{"compound": "TaCuGaAl", "space_group": "Pmmm", "method": "DFT (r2SCAN)", "states at the Fermi level per eV per atom of its element (Ta 5d)": 0.56, "states at the Fermi level per eV per atom of its element (Cu 3d)": 0.069, "states at the Fermi level per eV per atom of its element (Ga 4s)": 0.007, "states at the Fermi level per eV per atom of its element (Ga 4p)": 0.10, "states at the Fermi level per eV per atom of its element (Al 3p)": 0.081}
{"compound": "TaIrPd", "space_group": "Cmcm, no. 63", "method": "DFT (r2SCAN)", "states at the Fermi level per eV per atom of its element (Ta 5d)": 0.43, "states at the Fermi level per eV per atom of its element (Ir 5d)": 0.22, "states at the Fermi level per eV per atom of its element (Pd 4d)": 0.079}
{"compound": "Mg2CoGa", "space_group": "P63/mmc, no. 194", "method": "DFT (r2SCAN)", "states at the Fermi level per eV per atom of its element (Co 3d)": 1.05, "states at the Fermi level per eV per atom of its element (Ga 4s)": 0.033, "states at the Fermi level per eV per atom of its element (Ga 4p)": 0.50}
{"compound": "RuSb", "space_group": "Pnma, no. 62", "method": "DFT (r2SCAN)", "states at the Fermi level per eV per atom of its element (Ru 4d)": 1.47, "states at the Fermi level per eV per atom of its element (Sb 5s)": 0.052, "states at the Fermi level per eV per atom of its element (Sb 5p)": 0.29}
{"compound": "Y3Fe7B2", "space_group": "P63/mmc, no. 194", "method": "DFT (r2SCAN)", "states at the Fermi level per eV per atom of its element (Y 4d)": 0.29, "states at the Fermi level per eV per atom of its element (Fe 3d)": 0.45, "states at the Fermi level per eV per atom of its element (B 2p)": 0.23}
{"compound": "YbPdP", "space_group": "I41md, no. 109", "method": "DFT (r2SCAN)", "states at the Fermi level per eV per atom of its element (Yb 5d)": 0.18, "states at the Fermi level per eV per atom of its element (Yb 4f)": 2.72, "states at the Fermi level per eV per atom of its element (Pd 4d)": 0.18, "states at the Fermi level per eV per atom of its element (P 3p)": 0.28}
{"compound": "MoMn2Pt9", "space_group": "P4/mmm, no. 123", "method": "DFT (r2SCAN)", "states at the Fermi level per eV per atom of its element (Mo 4d)": 1.06, "states at the Fermi level per eV per atom of its element (Mn 3d)": 0.13, "states at the Fermi level per eV per atom of its element (Pt 5d)": 0.73}
{"compound": "YPt4Zn", "space_group": "F-43m, no. 216", "method": "DFT (r2SCAN)", "states at the Fermi level per eV per atom of its element (Y 4d)": 0.15, "states at the Fermi level per eV per atom of its element (Pt 5d)": 0.31, "states at the Fermi level per eV per atom of its element (Zn 3d)": 0.002}
{"compound": "Y2HfAs3", "space_group": "P-3m1, no. 164", "method": "DFT (r2SCAN)", "states at the Fermi level per eV per atom of its element (Y 4d)": 0.23, "states at the Fermi level per eV per atom of its element (Hf 5d)": 0.72, "states at the Fermi level per eV per atom of its element (As 4s)": 0.003, "states at the Fermi level per eV per atom of its element (As 4p)": 0.080}
{"compound": "LiCaGa4", "space_group": "P-6m2, no. 187", "method": "DFT (r2SCAN)", "states at the Fermi level per eV per atom of its element (Ca 3d)": 0.43, "states at the Fermi level per eV per atom of its element (Ga 4s)": 0.019, "states at the Fermi level per eV per atom of its element (Ga 4p)": 0.41}
{"compound": "YRuRhGe2", "space_group": "I-4m2", "method": "DFT (r2SCAN)", "states at the Fermi level per eV per atom of its element (Y 4d)": 0.53, "states at the Fermi level per eV per atom of its element (Ru 4d)": 0.45, "states at the Fermi level per eV per atom of its element (Rh 4d)": 0.24, "states at the Fermi level per eV per atom of its element (Ge 4s)": 0.026, "states at the Fermi level per eV per atom of its element (Ge 4p)": 0.15}
{"compound": "CeThIr2P2", "space_group": "P-3m1, no. 164", "method": "DFT (r2SCAN)", "states at the Fermi level per eV per atom of its element (Ce 5d)": 0.37, "states at the Fermi level per eV per atom of its element (Ce 4f)": 1.86, "states at the Fermi level per eV per atom of its element (Th 6d)": 0.43, "states at the Fermi level per eV per atom of its element (Th 5f)": 0.16, "states at the Fermi level per eV per atom of its element (Ir 5d)": 0.20, "states at the Fermi level per eV per atom of its element (P 3p)": 0.13}
{"compound": "Y4Al3Si", "space_group": "Imm2, no. 44", "method": "DFT (r2SCAN)", "states at the Fermi level per eV per atom of its element (Y 4d)": 0.72, "states at the Fermi level per eV per atom of its element (Al 3p)": 0.24, "states at the Fermi level per eV per atom of its element (Si 3p)": 0.11}
{"compound": "Hf3Cu4", "space_group": "I4/mmm, no. 139", "method": "DFT (r2SCAN)", "states at the Fermi level per eV per atom of its element (Hf 5d)": 0.55, "states at the Fermi level per eV per atom of its element (Cu 3d)": 0.053}
{"compound": "Ni2CoSb", "space_group": "P4/mmm, no. 123", "method": "DFT (r2SCAN)", "states at the Fermi level per eV per atom of its element (Ni 3d)": 0.25, "states at the Fermi level per eV per atom of its element (Co 3d)": 0.34, "states at the Fermi level per eV per atom of its element (Sb 5s)": 0.026, "states at the Fermi level per eV per atom of its element (Sb 5p)": 0.24}
{"compound": "Co2AgZn9", "space_group": "P4/mmm, no. 123", "method": "DFT (r2SCAN)", "states at the Fermi level per eV per atom of its element (Co 3d)": 0.77, "states at the Fermi level per eV per atom of its element (Ag 4d)": 0.026, "states at the Fermi level per eV per atom of its element (Zn 3d)": 0.006}